Task: estimate the DFT (PBE) result for the (10-10) surface of CoZn in P63/mmc (6.8 Å film).
Answer: density of states within about 0.2 eV of the Fermi level 0.905 states/eV per atom, spin polarisation near the Fermi level -59.27 % and largest spin moment on one atom 1.532 μB

Q: What does DFT-LDA give for orthorhombic nickel monosilicide in Pnma?
A: The density of states within about 0.2 eV of the Fermi level is 0.255 states/eV per atom.

Q: What does DFT-LDA give for the (10-11) surface plane of Ca2P in R-3m (thickness t = 14.2 Å)?
A: The density of states within about 0.2 eV of the Fermi level is 0.556 states/eV per atom.

Q: What does DFT (r2SCAN) give for a sheet of 3R-NbSe2 in R3m (2 layers)?
A: The density of states within about 0.2 eV of the Fermi level is 0.850 states/eV per atom.

Task: estimate the DFT (PBE) result for the (001) surface plane of cobalt metal (Co) in Fd-3m (thickness t = 4.3 Å).
Answer: density of states within about 0.2 eV of the Fermi level 1.385 states/eV per atom, spin polarisation near the Fermi level -80.43 % and largest spin moment on one atom 1.895 μB

Q: What does rev-vdW-DF2 give for eta-AuSn4 in Ccce (remark: doubtful)?
A: The density of states within about 0.2 eV of the Fermi level is 0.481 states/eV per atom.

Q: What does SCAN give for the (001) surface of Mo in Im-3m (11.0 Å film)?
A: The density of states within about 0.2 eV of the Fermi level is 0.918 states/eV per atom.

Q: What does DFT (PBE) give for a film with its surfaces parallel to the (0001) planes of CoCu2 (~13 Å thick ({111} of the parent cubic lattice), outermost Cu replaced by Au)?
A: The density of states within about 0.2 eV of the Fermi level is 0.953 states/eV per atom, the spin polarisation near the Fermi level is -68.90 % and the largest spin moment on one atom is 1.797 μB.